DFT results

formula, symmetry, functional, remark, ΔE_f [eV per atom]
TlPtBiO₆, No. 149, r²SCAN, -, -0.8
In₂Al₂NAs₃, No. 156, r²SCAN, -, -0.3
Li₆TeO₆, No. 148, LDA, doubtful: it includes the strain energy of another functional's geometry, -2.1
In₃RbNa₂BiAs, No. 156, r²SCAN, -, -0.2